First-principles data

band alignment in G0W0 (on r²SCAN's bands) gives the (110) surface plane of zinc-blende MgSe an IP (G0W0, most stable surface) of 7.85 eV and an EA (G0W0) of 3.22 eV.
band alignment in G0W0 (on r²SCAN's bands) gives the (010) surface plane of triclinic ZnTaO₄ (#2) an IP (G0W0, most stable surface) of 7.90 eV and a G0W0 electron affinity of the most stable surface of 3.01 eV.
band alignment in G0W0 (on r²SCAN's bands) gives the (0001) surface plane of rhombohedral AlSiTe (#166) an IP (G0W0, most stable surface) of 5.34 eV and an EA (G0W0) of 3.55 eV.
band alignment in G0W0 (on r²SCAN's bands) gives the (011) surface plane of shannonite (Pb₂O(CO₃)) an IP (G0W0, most stable surface) of 7.09 eV and a G0W0 electron affinity of the most stable surface of 1.98 eV.
band alignment in G0W0 (on r²SCAN's bands) gives the (010) surface plane of monoclinic ScAl₃N₄ (#6) an IP (G0W0, most stable surface) of 6.35 eV and a G0W0 electron affinity of the most stable surface of 0.99 eV.
band alignment in G0W0 (on r²SCAN's bands) predicts that the (211) surface plane of Pr₂Sn₂O₇ pyrochlore (remark: a learned potential puts a cut that couldn't be used 0.40 J/m² lower; 4f levels left out) has an IP (G0W0, most stable surface) of 7.53 eV and an EA (G0W0) of 2.55 eV.
band alignment in G0W0 (on r²SCAN's bands) predicts that the (112̄8) surface plane of hexagonal Ca₃SbBO₃ (#194) (remark: about 1.2 eV less on a face of like energy) has an IP (G0W0, most stable surface) of 5.12 eV and an EA (G0W0) of 1.46 eV.
band alignment in G0W0 (on r²SCAN's bands) gives the (010) surface plane of orthorhombic Ba₂PdH₄ (#62) an IP (G0W0, most stable surface) of 4.08 eV and an EA (G0W0) of 1.51 eV.
band alignment in G0W0 (on r²SCAN's bands) predicts that the (21̄1̄2) surface plane of trigonal BaSiTeO₆ (#149) (remark: about 0.5 eV more on a face of like energy) has an IP (G0W0, most stable surface) of 8.71 eV and a G0W0 electron affinity of the most stable surface of 2.20 eV.
band alignment in G0W0 (on r²SCAN's bands) gives the (011) surface plane of orthorhombic SrPbGeO₄ (#19) (remark: about 0.7 eV more on a face of like energy) an IP (G0W0, most stable surface) of 7.17 eV and an EA (G0W0) of 1.68 eV.
band alignment in G0W0 (on r²SCAN's bands) gives the (0001) surface plane of rhombohedral MgC₂S₂O₆F₆ (#148) an IP (G0W0, most stable surface) of 10.68 eV and a G0W0 electron affinity of the most stable surface of -0.59 eV.
band alignment in G0W0 (on r²SCAN's bands) gives the (0001) surface plane of hexagonal perovskite Ba₅Nb₄O₁₅ an IP (G0W0, most stable surface) of 6.20 eV and a G0W0 electron affinity of the most stable surface of 1.69 eV.
band alignment in G0W0 (on r²SCAN's bands) gives the (100) surface plane of monoclinic Cs₂CO₃ (#14) an IP (G0W0, most stable surface) of 5.97 eV and a G0W0 electron affinity of the most stable surface of -0.66 eV.
band alignment in G0W0 (on r²SCAN's bands) gives the (100) surface plane of tetragonal HgCdSe₂ (#115) (remark: a learned potential puts a cut that couldn't be used 0.10 J/m² lower) an IP (G0W0, most stable surface) of 6.30 eV and an EA (G0W0) of 5.74 eV.
band alignment in G0W0 (on r²SCAN's bands) predicts that the (001) surface plane of monoclinic Sr₂SiO₄ (remark: about 1.3 eV more on a face of like energy) has an IP (G0W0, most stable surface) of 6.19 eV and an EA (G0W0) of -1.40 eV.
band alignment in G0W0 (on r²SCAN's bands) predicts that the (110) surface plane of B3 MgTe has an IP (G0W0, most stable surface) of 7.25 eV and an EA (G0W0) of 3.07 eV.
band alignment in G0W0 (on r²SCAN's bands) predicts that the (0001) surface plane of trigonal InSiS₃ (#162) has an IP (G0W0, most stable surface) of 7.23 eV and a G0W0 electron affinity of the most stable surface of 4.81 eV.
band alignment in G0W0 (on r²SCAN's bands) gives the (001) surface plane of Aurivillius-phase CaBi₂Ta₂O₉ (#36) an IP (G0W0, most stable surface) of 8.72 eV and an EA (G0W0) of 4.00 eV.
band alignment in G0W0 (on r²SCAN's bands) predicts that the (001) surface plane of orthorhombic Ca₂SiO₄ (#74) (remark: about 0.6 eV less on a face of like energy) has an IP (G0W0, most stable surface) of 7.91 eV and a G0W0 electron affinity of the most stable surface of 0.85 eV.
band alignment in G0W0 (on r²SCAN's bands) gives the (213̄4) surface plane of rhombohedral Sc₃GaO₆ (#148) an IP (G0W0, most stable surface) of 7.61 eV and an EA (G0W0) of 0.47 eV.